With r2SCAN+rVV10, we obtain for K2PuSnTe4 [P2/m, no. 10] a magnetization M of 0.00 μB per atom. Calculations on MgCdS2 [P1, no. 1] with HSE06 yield a calculated bandgap of 2.93 eV. With r2SCAN+rVV10, we obtain for Fr2ReCl6 [Fm-3m, no. 225] a calculated bandgap of 1.92 eV. Calculations on FeBr2·4H2O [P21/c, no. 14] with r2SCAN+U+rVV10 yield a magnetization M of 0.27 μB per atom. With r²SCAN, we obtain for Mg3AgZn2 [P4/mmm, no. 123] an Ag 4d partial density of states at the Fermi level per eV per Ag atom of 0.024 and a Zn 3d partial density of states at the Fermi level per eV per Zn atom of 0.004. With r²SCAN, we obtain for Zr4FeGa [P4/mcc, no. 124] a formation energy per atom of -0.26 eV/atom. Calculations on MgZrIr2 [P4/mmm] with r²SCAN yield a Fermi-level density of states g(EF) in the presence of SOC of 0.27 per eV per atom and an E_coh with spin-orbit coupling of 5.80 eV/atom. With r²SCAN, we obtain for MgZn2-type LuOs2 a NN Os–Os separation of 2.53 Å and a nearest-neighbour Lu–Os distance of 3.07 Å. Calculations on Ta3VW2 [P4/mmm] with r²SCAN yield a V/N of 16.7 A^3/atom. Calculations on the 193Ir Mössbauer spectrum of IrBiSb [P21/c] with r²SCAN yield an Ir isomer shift δ (vs. Ir metal) of -0.61 mm/s. Calculations on Sr10Cu5WMo4O30 [C2/m, no. 12] with r2SCAN+U yield a mean Bader effective charge QB of Sr of 1.65 e, a mean Bader effective charge QB of Cu of 1.28 e, a mean Bader effective charge QB of W of 3.16 e, a mean Bader effective charge QB of Mo of 2.88 e and a mean Bader effective charge QB of O of -1.25 e. Calculations on Hf6MnZn5 [Immm, no. 71] with r²SCAN yield a product of resistivity and electron mean free path along the least favourable axis of 34.0 ×10⁻¹⁶ Ω m².